According to r2SCAN+rVV10, a gain peak (mostly the antisymmetric deformation of CH3 bonded to Si; the 3rd highest in wavenumber of 3 such) in the infrared difference spectrum (after less before, reacting groups only, field normal to the surface, 20 cm-1 line width) of the step SiMe3Cl → SiMe3* + Cl* on adsorbate-free α-Al2O3(0001) (1.4 nm² supercell) (remark: not checked against measurements; other bonds also changed, which the equation doesn't show; the product may have lower forms) has a height-matched single-line IR intensity gained per simulation cell of 3.3 km/mol.